formula; space group; functional; computed min. direct gap (G0W0, incl. SOC) [eV]; computed G0W0+SOC direct–fundamental gap difference [eV]
MgZn2S3; Imm2; G0W0 from r2SCAN (with r2SCAN's spin-orbit coupling added); 4.25; 0.00
wurtzite gallium arsenide; P63mc; G0W0 from r2SCAN (with r2SCAN's spin-orbit coupling added); 1.44; 0.00
Ag2SiO3; P212121; G0W0 from r2SCAN (with r2SCAN's spin-orbit coupling added); 2.48; 0.00
MgTa2O6 (magnesium tantalate); Pnma; G0W0 from r2SCAN (with r2SCAN's spin-orbit coupling added); 5.54; 0.08